Calculated properties

Q: What does PET-OMat-S (machine-learned potential) give for PdMg4 (Ccce)?
A: The formation energy is -0.19 eV/atom.

Q: What does PET-OMat-S (machine-learned potential) give for Al₄CuRh (I422)?
A: The formation energy is -0.42 eV/atom.

Task: estimate the PW91 result for PdZnP4 (Pc).
Answer: formation energy -0.21 eV/atom

Q: What does PET-OMat-S (machine-learned potential) give for Ni₂Co₂RuSi₁₀ (R3m)?
A: The formation energy is -0.39 eV/atom.

Q: What does PBEsol give for GeSi₃O₈ (P3m1)?
A: The formation energy is -2.54 eV/atom.

Measurements on RbI (Fm-3m) find a formation enthalpy of -328.4 kJ/mol, or -1.702 eV/atom (298 K).
Task: estimate the PW91 result for CsCl-type RbI (Pm-3m).
Answer: formation energy -1.61 eV/atom

Q: What does PBE give for Bi₂GaTl (P4/mmm)?
A: The formation energy is 0.07 eV/atom.

Q: What does LDA give for RuAg₃Co₂ (P2/m)?
A: The formation energy is 0.49 eV/atom.

Q: What does PBE give for AuBS2 (I-42d)?
A: The formation energy is -0.07 eV/atom.

Task: estimate the r²SCAN+SOC result for Ge₃C (P3m1) (remark: doubtful: it includes the strain energy of another functional's geometry).
Answer: formation energy 0.58 eV/atom

Q: What does PBEsol give for MgNiCr4O8 (F-43m)?
A: The formation energy is -1.89 eV/atom.

Q: What does MACE-MPA-0 (machine-learned potential) give for PtVSi (F4̄3m)?
A: The formation energy is -0.46 eV/atom.

Q: What does PBE give for InFeAsS (P4/nmm)?
A: The formation energy is 0.04 eV/atom.

Q: What does PBE give for TaZrSi₂ (Pmmm)?
A: The formation energy is -0.36 eV/atom.

Task: estimate the PBE result for Sn₂Fe (Fmmm).
Answer: formation energy 0.01 eV/atom

Q: What does r2SCAN give for GaSc₃N₄ (P2₁/m)?
A: The formation energy is -1.68 eV/atom.